Task: estimate the HSE06 ΔSCF on r2SCAN geometries result for a Li substitutional on Zn complexed with a Li substitutional on Zn in zinc monoselenide (charge 0, atom: Se with 1 Se at 2.45 Å, 1 Li at 2.52 Å and 2 Zn at 2.52 Å, 2.5 Å from the defect) (remark: such values missed their lab check, which had only other elements; less sure, as charge may have moved towards the hole).
Answer: core-level Se 3d binding-energy shift (relative to the perfect crystal) 0.84 eV